First-principles data

According to DD-RSH-CAM with spin-orbit coupling, mercury indium selenide in I-4 has a computed DD-RSH-CAM minimum direct gap minus fundamental gap of 0.00 eV. According to DFT (PBE), Ni2F5 in C2/c has a max. atomic moment of 1.56 Bohr magnetons, a μ_0M_s of 0.00 T, a magnitude of the spin polarization at the Fermi level of 0.0 % and an energy of the lowest non-ferromagnetic order relative to the ferromagnetic state of -19 meV per magnetic atom. At the r²SCAN+rVV10 level, Sr3Mn2ZnP4 in P3m1 shows a net magnetic moment μ of 0.00 μ_B/atom. At the DFT (PBE) level, LuCu2 in P6/mmm shows an average volume per atom of 17.5 Å3/atom. According to DFT (PBE), PtIn6Ga2O8 in Fm-3m has a calculated density of 7.29 g/cm3 and a cohesive energy per atom of 4.36 eV atom⁻¹. At the hybrid DFT (HSE06) level, AcBe2F7 in R-3 shows a computed band-gap energy of 9.87 eV. At the DFT (PBE) level, LiBe2H5 in Pmc21 shows a calculated density of 0.65 g/cm3, an energy above the lowest-energy combination of other phases of 51 meV atom⁻¹ and a cohesive energy per atom of 2.67 eV atom⁻¹. At the r²SCAN+rVV10 level, CsLiZn2Br6 in P1 shows a modulus of rigidity (G) of 7.7 GPa and an elastic modulus of 20 GPa. According to RPBE, ZrSiSb in P4/nmm (compare: mixture) has a GGA-RPBE atomic volume of 20.86 Å3/atom and a RPBE enthalpy of formation ΔH_f at 0 K of -0.561 eV atom⁻¹. At the r²SCAN+U level, LiV2F5 in I41/amd shows a max. atomic moment of 2.24 Bohr magnetons, a μ_0M_s of 0.00 T and an energy of the lowest non-ferromagnetic order relative to the ferromagnetic state of -53 meV per magnetic atom. At the r²SCAN+U+rVV10 level, Zn3MnO4 in Pmc21 shows a calculated density of 5.42 g/cm3 and an energy above the lowest-energy combination of other phases of 12 meV atom⁻¹. At the r²SCAN+rVV10 level, Gd8O8Br3 in C2/m shows an energy above the lowest-energy combination of other phases of 52 meV atom⁻¹ and a cohesive energy per atom of 6.37 eV atom⁻¹. At the r²SCAN+rVV10 level, Na3CuSeCl2 in P4/nmm shows an enthalpy of formation of -1.52 eV atom⁻¹. At the hybrid DFT (HSE06) level, magnesium tetraphosphide in P21/c shows a computed minimum direct band gap of 1.33 eV. According to r²SCAN+U, CuNi4O8 in C2/m has a calculated density of 5.36 g/cm3, an energy above the lowest-energy combination of other phases of 82 meV atom⁻¹ and a N(E_F) of 0.26 per eV per atom. According to DFT (PBE), TiSnO3 in C2/m has a net magnetic moment μ of 0.00 μ_B/atom.